DFT results

- Hf2NbB6 (P6/mmm): HSE06 calculated band gap 0.00 eV
- Ti5Ru6Al (Immm), C_i (q = 0) defect, 24-atom cell, from the pure elements: PBEsol formation enthalpy 1.89 eV